Calculated properties

When Au2ZnAl (space group Cm) is calculated with DFT (r2SCAN), the Im ε_inter at ħω = 3 eV is 13 and the Im ε_inter at ħω = 5 eV is 4.2.
When Ba1 Ca6 Mg1 (space group R-3m) is calculated with DFT (r2SCAN), the bulk modulus B0 is 16 GPa.
We ran r2SCAN shifted to the HSE06 gap on La2Ti3O9 (space group P63/m) and found that its n(0) is 1.93, its optical dielectric constant is 3.74, its n at 589 nm is 1.97, its long-wavelength birefringence is 0.086, its birefringence value (Δn) at λ = 589 nm is 0.093 and its Abbe number is 34.
When Al1 Ru4 Sc1 Zr2 (space group R-3m) is calculated with DFT (r2SCAN), the unscreened intraband plasma energy is 4.18 eV, the minimum Drude plasma frequency over polarization directions is 4.10 eV, the lowest plasmon frequency is 13.72 eV, the opaque-surface solar absorptance α_sol is 46 %, the luminous transmittance T_lum for a 10 nm thin film is 24 % and the width of the hyperbolic region is 0.00 eV.
When La5NiAg4 (space group P4/mmm) is calculated with DFT (r2SCAN), the NN La–Ni separation is 3.10 Å and the NN La–Ag separation is 3.28 Å.
When Ag1 Co1 H6 Li2 (space group P-3m1) is calculated with hybrid DFT (HSE06), the calculated lowest direct bandgap is 3.22 eV and the bandgap calculated with spin–orbit coupling (SOC) is 2.38 eV.
We ran DFT (r2SCAN) on Au3 Cr1 (space group Pm-3m) and found that its NN Cr–Au separation is 2.89 Å.
When Sr2Pd2Sb (space group C2/c) is calculated with r2SCAN+rVV10, the formation energy from the elements is -0.86 eV atom⁻¹.
When As3 In1 Rh4 (space group Imm2) is calculated with DFT (r2SCAN), the shear modulus is 65.1 GPa, the modulus of elasticity is 173 GPa, the Poisson's ratio is 0.33, the volumetric mass density is 9.50 g/cm³, the bulk modulus is 170 GPa and the AU is 0.28.
When As4 Hf2 Ni4 Zr1 (space group Pm) is calculated with DFT (r2SCAN), the n(As 4s) per atom summed over filled states is 1.5, the normalized first moment of the occupied As 4s projected density of states about EF is -12.32 eV, the n(As 4p) per atom summed over filled states is 3.8 and the normalized first moment of the occupied As 4p projected density of states about EF is -4.53 eV.
We ran DFT (r2SCAN) on H8 Rb3 Ta1 (space group C2/c) and found that its average volume per atom is 16.0 A^3/atom.
When Mg2NbMoO6 (space group R3) is calculated with r2SCAN+U shifted to the HSE06 gap, the ordinary refractive index at 589 nm is 2.43 and the n (E ∥ c, λ = 589 nm) is 2.44.
When Sr2Pt3ZnGe4 (space group P-4m2) is calculated with DFT (r2SCAN), the bandgap calculated with spin–orbit coupling (SOC) is 0.00 eV.
When Ca2MgZn (space group Cmcm) is calculated with DFT (r2SCAN), the average Bader charge of Ca is 1.23 e, the average Bader charge of Mg is 0.20 e and the average Bader charge of Zn is -2.67 e.
We ran DFT (r2SCAN) on Co1 Cu6 Pd12 (space group R-3) and found that its DOS at the Fermi level is 0.78 per eV per atom.
When Ge1 La1 Rh1 Y1 (space group Amm2) is calculated with DFT (r2SCAN), the rhodium electric field gradient (Vzz) is 17.6 ×10²¹ V/m², the electric field gradient asymmetry η at the rhodium nucleus is 0.85, the germanium electric field gradient (Vzz) is -3.89 ×10²¹ V/m², the electric field gradient asymmetry η at the germanium nucleus is 0.67, the magnitude of CQ(Ge) is 18.4 MHz and the highest NQR transition frequency for Ge is 2.96 MHz.